DFT results

With RPBE//rev-vdW-DF2, we obtain for an adlayer of dmpd on Ru(10-15) (1.69 nm² cell, dmpd: 2,4-dimethylpentadienyl) (remark: not checked against measurements) a mean formation energy per adsorbate (0.6 per nm², against CH4(g) and H2(g)) of 5.74 eV, a mean formation energy per adsorbate (1.2 per nm², against CH4(g) and H2(g)) of 5.98 eV, a mean formation energy per adsorbate (1.8 per nm², against CH4(g) and H2(g)) of 6.58 eV and a mean formation energy per adsorbate (2.4 per nm², against CH4(g) and H2(g)) of 7.08 eV.
With optB88-vdW//rev-vdW-DF2, we obtain for Co/Si-terminated CoSi2(110) with an adlayer of N atoms (1.21 nm² cell) (remark: not checked against measurements; lies above a mixture of thinner and denser layers in rev-vdW-DF2) a mean formation energy per adsorbate (2.5 per nm², against N2(g)) of -0.47 eV.
With rev-vdW-DF2, we obtain for an adlayer of atomic F on Si-terminated C54-TiSi2(111) (1.36 nm² cell) (remark: not checked against measurements) a mean formation energy per adsorbate (0.7 per nm², against F2(g)) of -3.84 eV.
Calculations on an adlayer of atomic C on Al-terminated γ-TiAl(110) (1.37 nm² cell) with r2SCAN+rVV10//rev-vdW-DF2 (remark: not checked against measurements; the slab's lower magnetic state isn't used) yield a mean formation energy per adsorbate (0.7 per nm², against CH4(g) and H2(g)) of 1.34 eV.
With RPBE//rev-vdW-DF2, we obtain for layer of H adatoms on the (111) surface of Mo (1.2 nm² cell) a mean formation energy per adsorbate (17.5 per nm², against H2(g)) of -0.32 eV.
Calculations on surface-bound NH2 on the (211) facet of iridium (1.09 nm² cell) with rev-vdW-DF2 (remark: at best metastable in rev-vdW-DF2; lies above a mixture of thinner and denser layers in rev-vdW-DF2) yield a mean formation energy per adsorbate (16.4 per nm², against NH3(g) and H2(g)) of 0.42 eV.
Calculations on an adlayer of SiH3 on Si-terminated PtSi(011) (axes b < a < c) (1.58 nm² cell) with RPBE//rev-vdW-DF2 (remark: not checked against measurements) yield a mean formation energy per adsorbate (7.6 per nm², against SiH4(g) and H2(g)) of 0.08 eV, a mean formation energy per adsorbate (8.9 per nm², against SiH4(g) and H2(g)) of 0.37 eV and a mean formation energy per adsorbate (10.1 per nm², against SiH4(g) and H2(g)) of 0.64 eV.
Calculations on NH2-covered Si-terminated Mo3Si(110) (1.35 nm² cell) with rev-vdW-DF2 (remark: not checked against measurements; the surface itself rearranges; at best metastable in rev-vdW-DF2) yield a mean formation energy per adsorbate (15.5 per nm², against NH3(g) and H2(g)) of -0.05 eV.